Calculated properties

Hf4Zr3N7 [R-3m] was studied in PBEsol, where its DOS near E<sub>F</sub> (about ±0.4 eV) equals 0.303 states/eV per atom.
Within PBE+D3(BJ), ordered W<sub>0.25</sub>Mo<sub>0.75</sub>S<sub>2</sub> [Imm2] (+0.75% uniaxial strain along [100]) is found to have a length of lattice vector a of 3.173 angstrom, a unit cell dimension b of 24.14 angstrom, a cell length c of 5.447 angstrom, a density of 5.795 g/cm^3, an average nearest-neighbor distance of 2.399 angstrom and a shortest S nearest-neighbour distance of 2.397 angstrom.
Within GW (G₀W₀@PBE), AlGaAs2 [P3m1] is found to have a calculated smallest direct gap of 1.519 eV.
Within r2SCAN, Ga3 S4 Sb1 [I4/mmm] (-1.5% biaxial strain in the (001) plane) is found to have a strain perpendicular to the (001) plane of 1.210 %.